Computed values

* CN2Nb3 (Cm, #8): SOGGA11 V/N 10.8 Å³/atom
* ZrRu3Si2 (P6/mmm): BEEF-vdW min. optical phonon freq. at Γ (imag. as negative) -35.58 cm⁻¹
* GaCl (Cmcm), +1.6% uniaxial strain along [001], other dimensions held: B1WC computed smallest valence-to-conduction band gap at the same k-point 1.065 eV
* BiBr6Li2Na (R-3, #148), (0001) biaxial strain, ε = +1.5%: r2SCAN+SOC E_strain 1.578 meV atom⁻¹, average in-plane stress (tensile positive) 0.561 GPa